5-layer stack of MoS2 in AbA BcB CbC BcB CaC stacking, stacking listed bottom to top, anions in uppercase by r2SCAN+rVV10 (remark: not checked against measurements) => E_VBM(Γ) − E_vac (top side) -5.583 eV, projected weight of the highest-energy valence band state on layer 1 from the bottom 4 %, projected weight of the highest-energy valence band state on layer 2 from the bottom 22 %, projected weight of the highest-energy valence band state on layer 3 from the bottom 35 %, projected weight of the highest-energy valence band state on layer 4 from the bottom 30 %, projected weight of the highest-energy valence band state on layer 5 from the bottom 9 %
van der Waals stack of 7 WSe2 sheets in the order AbA, BcB, CaC, AbA, BcB, CaC, AbA, stacking listed bottom to top, anions in uppercase by HSE06 on r2SCAN+rVV10 geometries (remark: not checked against measurements) => E_VBM(Γ) − E_vac (top side) -5.311 eV, projected weight of the highest-energy valence band state on layer 1 from the bottom 0.00 %, projected weight of the highest-energy valence band state on layer 2 from the bottom 0.00 %, projected weight of the highest-energy valence band state on layer 3 from the bottom 2 %, projected weight of the highest-energy valence band state on layer 4 from the bottom 11 %, projected weight of the highest-energy valence band state on layer 5 from the bottom 31 %
5-layer stack of BN in Ab Bc Ca Ab Ba stacking, stacking listed bottom to top, anions in uppercase by optB86b-vdW (remark: not checked against measurements) => vacuum-aligned VBM (upper-side vacuum) -5.572 eV, conduction band minimum relative to the top vacuum level -1.704 eV
4-layer WS2 slab with the stacking sequence AbA BcB CbC BcB, stacking listed bottom to top, anions in uppercase by DFT-LDA (remark: not checked against measurements) => vacuum-aligned VBM (upper-side vacuum) -5.323 eV, conduction band minimum relative to the top vacuum level -4.331 eV